Computed values

When Cs4BiZnInTe3 (No. 28) is calculated with HSE06, the ΔHf is -0.9 eV per atom.
We ran r²SCAN on YMn2H (No. 12) and found that its volume per atom is 16 Å3/atom.
We ran HSE06 with spin-orbit coupling where it matters, over all directions on stibnite Sb2S3 (Pnma) (carriers: electrons) and found that its electron band mass is 0.48 mₑ.
We ran HSE06 on LiCu2VO4 (No. 31) and found that its theoretical Eg (direct) is 2.76 eV, its density is 4.52 g/cc and its E_compound − E_competing phases is 51 meV/atom.
We ran r²SCAN on BaLa2CoS5 (No. 140) and found that its net magnetization is 0.0 μB per atom.
When Y2Te3S2 (No. 63) is calculated with r²SCAN, the compression modulus is 43 GPa.
We ran Boltzmann equation in PET-MAD, on a structure that the potential relaxed and DFT didn't on ZnO (zinc monoxide) (No. 216) (temperature: 300, grain: 20) and found that its ratio of coherences' conductivity κC to total lattice thermal conductivity at room temperature (Boltzmann equation, machine-learned force field) is 1.48 %, its proportion of heat-carrying phonon scattering due to 4-phonon interactions at room temperature (Peierls-Boltzmann equation, machine-learning force field) is 14.8 %, its κ-weighted median phonon MFP (MLIP, BTE, 300 K) is 142.5 nm, its κL along a at room temperature (MLIP, BTE) is 65.47 W/(m·K), its phononic thermal conductivity κph parallel to the crystallographic b axis at room temperature from the BTE with a machine learning potential (MLP) is 65.47 W/(m·K) and its c-axis lattice thermal conductivity at room temperature from the Boltzmann transport equation with a machine-learned potential is 65.47 W/(m·K). When ZnO (P63mc) is measured, the thermal conductivity is 54 W/(m K) (single crystal, along c, 300 K). When ZnO (wurtzite, P63mc) is measured, the thermal conductivity is 60 W/(m K) (in the basal plane).
When La4Nd2O9 (No. 12) is calculated with r²SCAN (remark: 4f levels left out), the theoretical band gap Eg is 3.8 eV.
When Au3Sn (No. 59) (start: r²SCAN) is calculated with G0W0@r2SCAN, the G0W0 electron lifetime at 2 eV is 17.1 fs, the G0W0 electron inelastic mean free path at 2 eV is 16.2 nm, the τh at 2 eV (G₀W₀) is 18.5 fs, the hot-hole inelastic mean free path λh at 2 eV from one-shot GW is 15.6 nm and the G0W0 electron inelastic mean free path at 5 eV is 3.3 nm.
We ran r²SCAN on Hf6Po2S (No. 164) and found that its density is 12.32 g/cc, its E_compound − E_competing phases is 174 meV/atom, its atomisation energy per atom is 5.57 eV per atom and its density of states at the Fermi energy is 0.29 per eV per atom.
We ran r2SCAN, from the optical spectrum on Al20Si4P15 (No. 119) and found that its plasma frequency of the conduction electrons is 1.83 eV.
We ran Boltzmann equation in PET-MAD, on a structure that the potential relaxed and DFT didn't on YCu3O3 (No. 204) (temperature: 300) and found that its mean lattice thermal conductivity κL at room temperature (BTE, machine learning potential) is 2.34 W/(m·K), its κL along the highest-κL direction (BTE, MLIP, 300 K) is 2.34 W/(m·K), its MLIP-BTE phonon thermal conductivity at room temperature, minimised over all directions is 2.34 W/(m·K), its max-to-min anisotropy ratio of the phonon thermal conductivity at room temperature from BTE calculations with a machine-learned force field is 1.00, its directionally averaged lattice thermal conductivity κL of the isotopically pure crystal at room temperature from the phonon BTE with an ML potential is 2.35 W/(m·K) and its average phonon broadening relative to mode frequency at room temperature from the BTE with a machine-learning force field is 2.55 %.
When AlBSe3 (No. 9) is calculated with r2SCAN+D4, the density is 4.37 g/cc and the E_compound − E_competing phases is 102 meV/atom.
When Cs2LiAlCl6 (P-3m1) is calculated with r2SCAN+rVV10, the density is 3.26 g/cc, the E_compound − E_competing phases is -18 meV/atom and the atomisation energy per atom is 3.68 eV per atom.
When YZnSi (No. 187) is calculated with r²SCAN, the ΔHf is -0.7 eV per atom.
When MnCoB2 (No. 26) is calculated with r²SCAN, the volume per atom is 8 Å3/atom.
When the (111) surface plane of baddeleyite-type titanium(IV) oxide is calculated with r²SCAN (remark: perhaps lowered by a distortion), the γ_surf is 1.1 J m⁻². As measured, TiO2 (rutile, P42/mnm) has a mean surface energy of 2.2 J/m² (surface enthalpy).
We ran Boltzmann equation in r2SCAN+rVV10 on AgHg2AlTe4 (No. 121) (temperature: 300) and found that its r2SCAN BTE lattice thermal conductivity at room temperature, averaged over x, y and z is 0.58 W/(m·K), its lattice thermal conductivity along the least conductive direction at room temperature (BTE, r2SCAN) is 0.46 W/(m·K), its max/min LTC anisotropy at room temperature (DFT-r2SCAN + BTE) is 1.40, its average relative linewidth ⟨Γ/ω⟩ at room temperature from the r2SCAN phonon Boltzmann equation is 7.35 % and its off-diagonal fraction κOD/κL at room temperature (BTE, r2SCAN) is 16.56 %.
We ran derived from AMSET without the carriers' screening of phonons (r2SCAN's bands fitted to HSE06's, with spin-orbit coupling), and from the phonons' Boltzmann equation (r2SCAN+rVV10) on Bi2TeS2 (No. 160) (temperature: 900, bands: hse06, carriers: holes, doping: 19) and found that its maximum p-type thermoelectric figure of merit at 900 K (κL scaled from 300 K) is 0.9.
We ran r²SCAN on GaVO4 (gallium orthovanadate) (No. 216) and found that its net magnetization is 0.0 μB per atom.
We ran r²SCAN on Cs2PbGe (No. 120) and found that its net magnetization is 0.0 μB per atom.
When Co3Se4 (tricobalt tetraselenide) (No. 12) is calculated with r2SCAN+rVV10, the density is 7.05 g/cc, the E_compound − E_competing phases is 25 meV/atom, the atomisation energy per atom is 4.00 eV per atom and the density of states at the Fermi energy is 0.13 per eV per atom. In the lab, Co3Se4 (bornhardtite, Fd-3m) shows a density of 6.17 g/cm³.
We ran r²SCAN on Li5Mn4Ga5CrTe15 (No. 8) and found that its theoretical band gap Eg is 0.3 eV.
When ThTl3 (No. 221) is calculated with r²SCAN, the net magnetization is 0.0 μB per atom.